Simulation summary

SnGeSi4C4 (space group Cm) / r²SCAN / average DOS within approximately ±0.4 eV of the Fermi level 0.082 states/eV per atom / mixing energy relative to SnGeSi8 and SnGeC8 in the Cm structure -352.6 meV per atom